Computed values

Compound; Space group; Case; Theory; Remark; Result
double perovskite Ca2OsInO6; -; -; TASK; not the ground state; largest spin moment on one atom 2.302 μB
NaTaOCl4; -; sheet; LDA; -; ionization energy 8.00 eV
Pd2NiAu; P4/mmm, No. 123; -; r2SCAN+rVV10; -; computed band gap 0.00 eV
BaCuN; P42/mmc; neutral Cu vacancy, 24-atom cell, from the pure elements; PET-OMAD-S+D3(BJ) (machine-learned potential); -; formation energy 1.18 eV
PtNiAuGa; P4mm, No. 99; -; PET-OMat-S (machine-learned potential); -; volume 14.6 Å³/atom
Mg5NiO6; C2/m, No. 12; -; TM; -; largest spin moment on one atom 1.600 μB
tolovkite (IrSbS); P213, No. 198; substitutional F impurity at the S site (FS), sublattice concentration 1/8; r2SCAN+D3(BJ)-ATM; doubtful: the moment doesn't fit the electron count, so bands are partly filled on this k-mesh; "computed widest gap near the Fermi level 0.477 eV; computed gap between filled and empty levels 0.000 eV"
TiTa2Nb5; I4/mmm, No. 139; substitutional vanadium impurity at the Ti site, sublattice concentration 1/4; r2SCAN; -; "lattice constant a 4.657 Å; lattice constant c 13.13 Å; mean distance from the doped site to its 8 nearest neighbours 2.797 Å; change in volume per atom -0.587 %"